Computed values

Q: What does DFT (LDA) give for Pca2₁ Hf0.5Zr0.5O2 with 12.5% Gd on cation sites, compensated by vacancies on 3.12% of O sites (epitaxial constraint: polar phase (001), biaxial strain -2%, orientation of lowest energy for this phase, 1 SQS, Hf14Zr14Gd4O62) (remark: not checked against measurements)?
A: The shortest edge of the pseudocubic cell is 4.943 Å, the middle edge of the pseudocubic cell is 5.102 Å and the longest edge of the pseudocubic cell is 5.248 Å.

Task: estimate the DFT (PBEsol) result for the orthorhombic antipolar polymorph of Hf0.5Zr0.5O2 with Pbca symmetry (epitaxial constraint: polar phase (101), biaxial strain +2%, orientation of lowest energy for this phase, 1 SQS, Hf16Zr16O64) (remark: not checked against measurements).
Answer: shortest edge of the pseudocubic cell 5.037 Å, middle edge of the pseudocubic cell 5.135 Å and longest edge of the pseudocubic cell 5.264 Å

Task: estimate the r2SCAN+rVV10 result for antipolar orthorhombic (Pbca) Hf0.5Zr0.5O2 doped with 3.12 cat.% Mg, charge-compensated by oxygen vacancies on 1.56% of the O sites (epitaxial constraint: polar phase (001), biaxial strain +3%, orientation of lowest energy for this phase, 1 SQS, Zr16Hf15MgO63) (remark: not checked against measurements).
Answer: shortest edge of the pseudocubic cell 4.896 Å, middle edge of the pseudocubic cell 5.189 Å and longest edge of the pseudocubic cell 5.399 Å

Task: estimate the hybrid DFT (HSE06) result for Ca:HfO2, tetragonal P42/nmc, 3.12% cation-site substitution with 1.56% compensating and 1.56% additional uncompensated O-site vacancies (unstressed, disorder represented by a single Hf31CaO62 quasirandom cell) (remark: not checked against measurements; the tetragonal cell is distorted, and is tetragonal only on average).
Answer: shortest edge of the pseudocubic cell 5.074 Å, middle edge of the pseudocubic cell 5.084 Å and longest edge of the pseudocubic cell 5.183 Å

Task: estimate the hybrid DFT (HSE06) result for monoclinic (P21/c) Hf0.25Zr0.75O2 with Ba on 3.12% of the cation sites and compensating vacancies on 1.56% of the O sites (stress-free, one quasi-random Zr24Hf7BaO63 cell) (remark: not checked against measurements).
Answer: shortest edge of the pseudocubic cell 5.148 Å, middle edge of the pseudocubic cell 5.223 Å and longest edge of the pseudocubic cell 5.324 Å

Q: What does DFT (PBEsol) give for tetragonal (P42/nmc) HfO2 with Sc on 12.5% of the cation sites and W on 6.25% of the cation sites (stress-free, one quasi-random Hf26Sc4W2O64 cell) (remark: not checked against measurements; the tetragonal cell is distorted, and is tetragonal only on average)?
A: The shortest edge of the pseudocubic cell is 5.042 Å, the middle edge of the pseudocubic cell is 5.068 Å and the longest edge of the pseudocubic cell is 5.156 Å.

Q: What does DFT (LDA) give for tetragonal (P42/nmc) ZrO2 with Si on 3.12% of the cation sites and Ti on 3.12% of the cation sites (stress-free, one quasi-random Zr30SiTiO64 cell) (remark: not checked against measurements)?
A: The shortest edge of the pseudocubic cell is 5.018 Å, the middle edge of the pseudocubic cell is 5.030 Å and the longest edge of the pseudocubic cell is 5.093 Å.

Task: estimate the DFT (r2SCAN) result for Pca2₁ HfO2 with 6.25% Mg on cation sites, compensated by vacancies on 3.12% of O sites (epitaxial constraint: polar phase (001), biaxial strain -2%, orientation of lowest energy for this phase, 1 SQS, Hf30Mg2O62) (remark: not checked against measurements).
Answer: shortest edge of the pseudocubic cell 4.934 Å, middle edge of the pseudocubic cell 5.116 Å and longest edge of the pseudocubic cell 5.250 Å

Task: estimate the DFT (r2SCAN) result for the antipolar Pbca phase of HfO2 with Mg and W substituted on 6.25% and 6.25% of the cation sites, respectively (unstressed, disorder represented by a single Hf28Mg2W2O64 quasirandom cell) (remark: not checked against measurements).
Answer: shortest edge of the pseudocubic cell 4.987 Å, middle edge of the pseudocubic cell 5.051 Å and longest edge of the pseudocubic cell 5.210 Å

Q: What does DFT (LDA) give for P21/c HfO2 with 6.25% of the cations replaced by Tb, charge-balanced by O vacancies at 1.56% site concentration (unstressed, disorder represented by a single Hf30Tb2O63 quasirandom cell) (remark: not checked against measurements)?
A: The shortest edge of the pseudocubic cell is 5.088 Å, the middle edge of the pseudocubic cell is 5.150 Å and the longest edge of the pseudocubic cell is 5.246 Å.

Task: estimate the r2SCAN+rVV10 result for antiferroelectric orthorhombic (Pbca) ZrO2 doped with carbon at 1.56% of the anion sites and compensated by vacancies at 1.56% of the oxygen sites (Zr32CO62 cell at its equilibrium lattice parameters) (remark: not checked against measurements).
Answer: shortest edge of the pseudocubic cell 5.039 Å, middle edge of the pseudocubic cell 5.107 Å and longest edge of the pseudocubic cell 5.262 Å

Task: estimate the DFT (PBEsol) result for antipolar orthorhombic (Pbca) ZrO2 doped with 6.25 cat.% Ba, charge-compensated by oxygen vacancies on 3.12% of the O sites (epitaxial constraint: polar phase (001), biaxial strain 0%, orientation of lowest energy for this phase, 1 SQS, Zr30Ba2O62) (remark: not checked against measurements).
Answer: shortest edge of the pseudocubic cell 5.049 Å, middle edge of the pseudocubic cell 5.132 Å and longest edge of the pseudocubic cell 5.299 Å

Task: estimate the DFT (PBEsol) result for antipolar orthorhombic (Pbca) HfO2 doped with 6.25 cat.% Ca, charge-compensated by oxygen vacancies on 3.12% of the O sites (epitaxial constraint: polar phase (111), biaxial strain -2%, orientation of lowest energy for this phase, 1 SQS, Hf30Ca2O62) (remark: not checked against measurements).
Answer: shortest edge of the pseudocubic cell 4.975 Å, middle edge of the pseudocubic cell 5.064 Å and longest edge of the pseudocubic cell 5.203 Å

Q: What does DFT (PBEsol) give for antipolar orthorhombic (Pbca) Hf0.5Zr0.5O2 doped with 3.12 cat.% Zn, charge-compensated by oxygen vacancies on 1.56% of the O sites (epitaxial constraint: polar phase (001), biaxial strain +2%, orientation of lowest energy for this phase, 1 SQS, Zr16Hf15ZnO63) (remark: not checked against measurements)?
A: The shortest edge of the pseudocubic cell is 4.930 Å, the middle edge of the pseudocubic cell is 5.133 Å and the longest edge of the pseudocubic cell is 5.341 Å.

Q: What does DFT (PBEsol) give for antipolar orthorhombic (Pbca) Hf0.5Zr0.5O2 doped with 3.12 cat.% Ba, charge-compensated by oxygen vacancies on 1.56% of the O sites (epitaxial constraint: polar phase (111), biaxial strain -1%, orientation of lowest energy for this phase, 1 SQS, Zr16Hf15BaO63) (remark: not checked against measurements)?
A: The shortest edge of the pseudocubic cell is 5.004 Å, the middle edge of the pseudocubic cell is 5.077 Å and the longest edge of the pseudocubic cell is 5.238 Å.

Q: What does r2SCAN+rVV10 give for antipolar orthorhombic (Pbca) ZrO2 doped with 12.5 cat.% Y, charge-compensated by oxygen vacancies on 3.12% of the O sites (epitaxial constraint: polar phase (111), biaxial strain -2%, orientation of lowest energy for this phase, 1 SQS, Zr28Y4O62) (remark: not checked against measurements)?
A: The shortest edge of the pseudocubic cell is 5.081 Å, the middle edge of the pseudocubic cell is 5.117 Å and the longest edge of the pseudocubic cell is 5.206 Å.